Simulation summary

r2SCAN+rVV10 gives a-In–As–Te–Se (17 at.% In, 31 at.% As, 29 at.% Te and 23 at.% Se) (remark: a learned potential made the glass) a volumetric mass density of 5.311 g/cm3, an elastic modulus of 23.9 GPa, a mean coordination of 2.96, a mean bond length of 2.663 Å and a formation energy of -0.143 eV/atom.
r²SCAN predicts that amorphous zinc silicon oxide (Si/(Zn+Si) = 0.22) (remark: a learned potential made the glass) has an εs of 10.5.
r²SCAN gives a-HfNbZnOx (Hf:Nb:Zn = 53:28:19) (remark: a learned potential made the glass) an εs of 21.6.
r2SCAN+rVV10 gives amorphous tin zirconium oxide (Sn0.76Zr0.24O2) (remark: a learned potential made the glass) a volumetric mass density of 6.225 g/cm3, an elastic modulus of 130 GPa, a mean coordination of the cations of 6.08, a mean bond length of 2.089 Å and a formation energy of -2.18 eV/atom.
r2SCAN+rVV10 gives a-SnZnAlGaOx (Sn:Zn:Al:Ga = 57:24:11:8) (remark: a learned potential made the glass) a volumetric mass density of 6.084 g/cm3, an elastic modulus of 126 GPa, a mean coordination of the cations of 5.28, a mean bond length of 2.018 Å and a formation energy of -1.88 eV/atom.
r2SCAN with HSE06's shift predicts that a-HfZrMgOx (Hf:Zr:Mg = 48:28:24) (remark: a learned potential made the glass) has a computed band gap energy by the Tauc method of 5.35 eV and a RI at 633 nm of 2.058.
r²SCAN gives a-Ge–Si–Se (43 at.% Ge, 17 at.% Si and 40 at.% Se) (remark: a learned potential made the glass) an εs of 16.0.
r2SCAN with HSE06's shift predicts that amorphous Ge28Ga23Se35Te14 (remark: a learned potential made the glass) has a RI at 1550 nm of 3.520.